First-principles data

formula, space group, system, functional, remark, Si-29 contact hyperfine constant [MHz], A_dip(²⁹Si) (A∥ = A_iso + 2A_dip) [MHz]
4H-SiC, P63mc, "Os on Si's site, 4H polytype, charge -1, spin 1/2, on the hexagonal site of Si, about Cs symmetry, nucleus: Si with 4 C at 1.87 to 1.90 Å, 3.09 Å from the atom with the most spin", PBEsol on HSE06 geometries, the isotropic part lacks core polarization, -20.5, -1.24
diamond cubic Si, Fd-3m, "interstitial Rh, charge +1, spin 1, about Td symmetry, nucleus: Si with 4 Si at 2.33 to 2.40 Å and 1 Rh at 2.48 Å, 2.48 Å from the atom with the most spin, mean of 4 alike", HSE, the isotropic part lacks core polarization, -9.03, 4.00